We ran HISS on fluorine substituting for oxygen in amorphous indium zinc oxide with In:Zn = 1:3 (O site whose first shell was Zn (1.95, 1.98, 2.01 Å) and In (2.22 Å), electron chemical potential at the CBM, atomic chemical potentials set by ½F2 and ½O2) (remark: a learned potential made the glass; not checked against measurements; one site in one model) and found that its ΔEf (charge +1) is -0.03 eV.
When the reaction Ir(CH3CH(CH2)CH3)F5* → Ir(CH3C(CH2)CH3)F5* + H* on Al/Ir-terminated IrAl(110) is calculated with RPBE//rev-vdW-DF2 (remark: this method puts whole depositions too far uphill; a bond is so stretched that an adsorbate may be little more than its pieces), the ΔrE for separately adsorbed species is -0.36 eV.
We ran rev-vdW-DF2 on SiCH3(ads) → CH3(ads) + Si(ads) on Mo(110) at a C precoverage of 12.5 nm⁻² (A = 1.12 nm²) (remark: this method missed its lab check on clean surfaces' barriers; the surface itself rearranges; the layer rearranges into a lower form than its reference; an adsorbed state may be short-lived; the layer has a lower arrangement that the search missed; the barrier may be too high, as the path starts above the reactants' lowest state; counts from the reactant's rearranged layer; the top may be too high, as its layer is in a higher form than the reactant's; may include a further rebuilding of the surface; the barrier may be too low, as DFT didn't follow the whole path) and found that its reverse activation barrier from the separately adsorbed products is 2.13 eV.
We ran harmonic transition-state theory on optB88-vdW//rev-vdW-DF2 on the surface reaction SiH2CH2CHCH2_ads → SiHCH2CHCH2_ads + H_ads on NiSi(111), Ni/Si termination (remark: the same calculation in rev-vdW-DF2 missed its lab check on barriers; the surface itself rearranges; the barrier may be too low, as DFT didn't follow the whole path) and found that its lg(k_rev/s⁻¹) at 300 °C, site-normalised, unit coverages is 3.9.
When gaseous CrCl3⁺ (triplet, cation of: chromium trichloride) is calculated with PBE0-D3(BJ)//ωB97X-D3(BJ) (remark: the singlet is spin-contaminated, so the true gap is probably about twice this), the S–T gap E_singlet − E_triplet (without ZPVE) is 0.47 eV.
When an interstitial B atom in α-quartz silica [P3221, No. 154] (charge +2, spin 1/2, about C1 symmetry, nucleus: Si with 4 O at 1.56 to 1.71 Å and 1 B at 2.33 Å, 2.33 Å from the atom with the most spin) is calculated with HSE06 hybrid DFT (remark: this charge is never the stable one), the net spin within the atom's Voronoi cell is 0.004 electrons, the s-projected spin magnetization within the atom's PAW sphere is 0.001 electrons and the d-projected spin magnetization within the atom's PAW sphere is 0.001 electrons.
We ran scalar-relativistic Hartree-Fock on a neutral Xe atom interacting with a neutral Ir atom in vacuum (head-on impact, CM-frame energies, lowest electronic state obtained) (remark: not checked against measurements) and found that its classical turning point at 300 eV is 1.032 Å, its classical turning point at 1000 eV is 0.770 Å and its classical turning point at 3000 eV is 0.566 Å.
When the reaction cyclo[CH2CH2CH2CH2CH]* → cyclo[CH2CH2CH2CHCH]* + H* on Al-terminated Al3Ta(110) is calculated with optB88-vdW//rev-vdW-DF2 (remark: not checked against measurements), the ΔrE for separately adsorbed species is 0.69 eV.